First-principles data

## α-Al4SiC4, neutral vacant Al site (Va_Al), aluminum-rich environment
DFT-r2SCAN results
energy of formation: 3.93 eV